orthorhombic Ca₃SeC₃ [Cmmm, No. 65]
functional: TPSS
remark: doubtful: it includes the strain energy of another functional's geometry
formation enthalpy: -0.72 eV atom⁻¹

orthorhombic TiNb₂C₂ [Immm, No. 71]
functional: RPA@r²SCAN
formation enthalpy: -0.68 eV atom⁻¹

Sc3AuGa2AlGe2 [Amm2]
functional: PET-OMAD-S (machine-learned potential)
formation enthalpy: -0.71 eV atom⁻¹

HfIr3 [Pm-3m]
functional: DFT-r2SCAN
formation enthalpy: -0.84 eV atom⁻¹

tetragonal Ba₄Ca₃ScSb₄ [I-42m, No. 121]
functional: vdW-DF3-opt1
formation enthalpy: -0.87 eV atom⁻¹

monoclinic Lu₂Te₃ [P2₁/m, No. 11]
functional: vdW-DF
formation enthalpy: -1.36 eV atom⁻¹

monoclinic CSi₃ [Cm, No. 8]
functional: DFT-r2SCAN
formation enthalpy: 0.13 eV atom⁻¹

orthorhombic NiO₂F [C222₁, No. 20]
functional: DFT-r2SCAN
formation enthalpy: -0.85 eV atom⁻¹

NiAg3In2 [P2/m]
functional: SevenNet-l3i5 (machine-learned potential)
formation enthalpy: -0.01 eV atom⁻¹

monoclinic ZrTa₂MoSi₂ [Cm, No. 8]
functional: DFT (LDA)
remark: doubtful: it includes the strain energy of another functional's geometry
formation enthalpy: -0.55 eV atom⁻¹

CdZn4Se5 [I-4m2]
functional: r²SCAN+rVV10
formation enthalpy: -0.80 eV atom⁻¹

trigonal Ta₂Mo₂S₇Se [P3m1, No. 156]
functional: HSE06+D3(BJ)
formation enthalpy: -1.12 eV atom⁻¹